First-principles data

non-crystalline InGaZnO$_{4}$ formed by cooling at 270 kelvin per picosecond, In atom (bonded to 6 O; 2.73 Å from the defect) at interstitial H (charge +1; as a hydroxyl; nearest metals Ga at 2.4 Å, Zn at 2.6 Å, Ga at 2.6 Å, In at 2.7 Å and In at 2.7 Å) by HSE06 on r²SCAN geometries (remark: such values missed their lab check, which had only other elements; a learned potential made the glass; the sign means little, as η is near 1) → quadrupole coupling constant C_Q of ¹¹⁵In 226 MHz